{"compound": "SnGe2Si7", "space_group": "R3m", "method": "DFT (PBEsol)", "elastic constant C44 [GPa]": 45.20, "Poisson's ratio from the Hill-averaged bulk and shear moduli": 0.251, "hardness (Vickers, empirical estimate) [GPa]": 7.152, "longitudinal sound velocity vl (polycrystalline) [km s⁻¹]": 6.372, "shear sound speed (polycrystalline) [km s⁻¹]": 3.674, "θD from the mean sound velocity [K]": 434.8}
{"compound": "Y3PtGa3Si2", "space_group": "P-62m", "method": "SevenNet-0 (machine-learned potential)", "elastic constant C44 [GPa]": 32.99, "Poisson's ratio from the Hill-averaged bulk and shear moduli": 0.384, "longitudinal sound velocity vl (polycrystalline) [km s⁻¹]": 4.020, "shear sound speed (polycrystalline) [km s⁻¹]": 1.742, "θD from the mean sound velocity [K]": 217.2}
{"compound": "WIr3O8", "space_group": "R-3", "method": "PET-MAD-S 1.6 (machine-learned potential)", "elastic constant C44 [GPa]": 152.0, "Poisson's ratio from the Hill-averaged bulk and shear moduli": 0.257, "longitudinal sound velocity vl (polycrystalline) [km s⁻¹]": 6.108, "shear sound speed (polycrystalline) [km s⁻¹]": 3.494, "θD from the mean sound velocity [K]": 537.6}
{"compound": "Sr2SiO4", "space_group": "I4/mmm", "method": "rigid-ion Morse (force field)", "elastic constant C44 [GPa]": 51.53, "Poisson's ratio from the Hill-averaged bulk and shear moduli": 0.320, "longitudinal sound velocity vl (polycrystalline) [km s⁻¹]": 6.345, "shear sound speed (polycrystalline) [km s⁻¹]": 3.267, "θD from the mean sound velocity [K]": 469.5}